Simulation summary

Task: estimate the GGA-PBEsol result for trigonal F1 H2 Li3 (No. 164).
Answer: enthalpy of formation -1.28 eV/atom